Computed values

Formula, Symmetry, Theory, Result
PtN₂S₂, C2/m, r2SCAN+rVV10, electron m* (∥ a) 0.46 m0; electron mass parallel to the b-axis 0.59 m0; effective mass of electrons along the ab-plane normal 8.2 m0
Mn3F8, Cc, r2SCAN+U+rVV10, electron mass parallel to the b-axis 5.0 m0; electron m* (∥ a) 11 m0
BaTc2O8, C2/m, r2SCAN meta-GGA, electron mass 7° off the [101] direction 2.1 m0; electron mass 8° off the [10−1] direction 3.1 m0; electron mass parallel to the b-axis 17 m0
CsBaPO₄, P2₁/m, r2SCAN meta-GGA, electron mass in a direction 24° away from the perpendicular to the b–c plane 0.46 m0; electron mass parallel to the b-axis 0.50 m0; electron mass 8° off the [10−1] direction 0.53 m0